DFT results

HISS predicts that near-interface O interstitial in SiO2/Si(111) (2.5 Å into the Si from interface 2, bonded to 2 Si at charge 0) (remark: one site in one model; shallow levels aren't counted) has a stable charge across the gap of Si of 0.00 e. r2SCAN gives interstitial Na near the interface of HfO2/SiO2 on Si(001) (model 2) (2.8 Å into the amorphous SiO2 from interface 3, the second interface of SiO2 with HfO2, bonded to 2 O at charge +1) (remark: one site in one model; shallow levels aren't counted) a stable charge across the gap of Si of 1 e. HISS gives the Si dangling bond backed by Si_2O, with added CH3, in the interface region of HfO2 on a Si(001) substrate (distance from interface 1 0.5 Å, within Si, upper (001) face adjoining HfO2) (remark: one site in one model; shallow levels aren't counted; a lower structure may be missing) a stable charge across the gap of Si of 0.00 e.